Computed values

Y3PtLi2 (P-3m1), lattice fixed to that of Y3PtZn2
functional: GGA-PBEsol
average DOS within approximately ±0.2 eV of the Fermi level: 0.632 states/eV per atom

V5Se4 (I4/m), +4.5% strain applied along the [100] axis
functional: vdW-DF3-opt2
average DOS within approximately ±0.2 eV of the Fermi level: 0.765 states/eV per atom